First-principles data

formula  space group  case  functional  remark  result
MnFe3Co2Pd4  Pmm2  -  PET-OMat-S (machine-learned potential)  -  atomic volume 12.6 Å3/atom
PbZnSe2  I-42d  -  PET-OMAD-S (machine-learned potential)  -  softest optical mode frequency at q = 0 (negative if unstable) 41.34 cm-1
ordered In0.125Ga0.375Al0.5As  C2  at 1.5 GPa  HSE  -  maximum first-shell bond length around gallium 2.468 angstrom; relative volume change -1.970 %
La3Cu  Cmcm  -  BEEF-vdW  -  theoretical band-gap energy 0.00 eV
BaNbS3  Pm-3m  +0.5% biaxial strain in the (001) plane  AM05  -  atomic volume 22.9 Å3/atom
C26H12Br4FeO2S12  C2/c  +1% biaxial strain in the (001) plane  DFT-LDA  -  density of states within about 0.4 eV of the Fermi energy 0.099 states/eV per atom; spin polarization near E_F -38.02 %; maximum local spin moment 3.579 μB
LaRu12B6  R-3m  -  r²SCAN  -  softest optical mode frequency at q = 0 (negative if unstable) 90.63 cm-1
ordered CsZnSb0.5P0.5  Pmma  -  GGA-PBEsol  doubtful: the gap is so narrow that the bands may be crossed or inverted  theoretical band-gap energy 0.11 eV
Ta7Ni  Im-3m  +1.5% biaxial strain in the (110) plane  r2SCAN+rVV10+SOC  -  theoretical band-gap energy 0.00 eV
Fe4TiSi3  P4/mmm  -  PBEsol+DMFT  -  largest long-lived d-shell local moment in the paramagnetic state 0.042 μB; max. instantaneous d moment 1.587 μB; mass enhancement m*/m 1.309
C22H12S4  P-1  -  rev-vdW-DF2  doubtful: it includes the strain energy of another functional's geometry  ΔE_f 0.05 eV per atom
Ti2WAl2  P4/mbm  -  r²SCAN  without LO-TO splitting  highest phonon wavenumber at q = 0 (without LO–TO splitting) 496 cm-1
Sb2Te3  R-3c  +2% uniaxial strain along [1-100], other dimensions held  TM  -  elastic strain energy 1.005 meV/atom; stress along the uniaxial loading direction (positive for tension) 0.535 GPa
IrPt  I41/amd  -  RPA@r2SCAN  doubtful: it includes the strain energy of another functional's geometry  ΔE_f 0.05 eV per atom
SiN2O7  P63/m  -  r²SCAN  doubtful  lattice constant c 12.02 angstrom
CsAsS3  Immm  -  GGA-PBEsol  -  theoretical min. direct gap 1.206 eV